Crystal  Symmetry  Case  Method  Remark  Result
CaCuF4  #140  (100) face, terminated by 2 F over CaCu  r²SCAN  -  F surface-atom displacement along the outward normal, referenced to the slab center -0.06 Å
ZrPtSi  #62  isolated Ga solute atom  r²SCAN  it replaces Si  solution energy E_sol at solute saturation 0.19 eV; solute relaxation volume 2.5 Å³ per solute atom
DyRhIn5  #123  (100) face, terminated by a half layer of In over DyRhIn2  r²SCAN  -  work function 4.27 eV
BaSrMnSe3  #62  (001) face, terminated by Sr over Se, from the bulk band edges  HSE06  -  E_vac − E_VBM 4.89 eV
GaAl2N3  Cm  interstitial N  r2SCAN with HSE06 band edges  further charges may be stable  number of unpaired electrons (q = +3) 0.00; number of unpaired electrons (q = +2) 1; number of unpaired electrons (q = +1) 2; number of unpaired electrons (q = 0) 1; number of unpaired electrons (q = -1) 0.00
La3CuSiS7  #173  La monovacancy  r2SCAN with HSE06 band edges  further charges may be stable  triple acceptor level (2−/3−) above E_v 1.41 eV; triple acceptor level (2−/3−) below E_c 1.26 eV
BaGd2O4  #227  (100) face, terminated by a half layer of Ba over 2 O, from the bulk band edges  HSE06  -  electron affinity (EA) 0.34 eV
PZO  #140  (001) face, terminated by PbO over ZrO2, from the bulk band edges  HSE06  -  electron affinity (EA) 2.87 eV
Ag2SiTe3  Cc  Te vacancy, site 4a at 0.39 0.42 0.11  r2SCAN+rVV10 with HSE06 band edges  -  emission FWHM at 300 K for hole capture in charge state -1 0.20 eV
MAB phase Mn2AlB2  Cmmm  (110) surface, ending in half a plane of Al over B  r²SCAN  -  half the trace of the surface stress tensor (tensile positive) 2.5 N/m
BaErAgS3  C2/m  neutral Ba vacancy, Ba-rich  r²SCAN  -  energy of formation with atoms fixed at their unrelaxed positions 6.92 eV; change in net magnetisation with 4f moments omitted 0.0 Bohr magnetons
MgZn4S5  #156  F substituting for S, 1a site (0, 0, 0.13), most favorable growth conditions for the defect  r2SCAN with HSE06 band edges  further charges may be stable  formation energy with the Fermi level at midgap 1.65 eV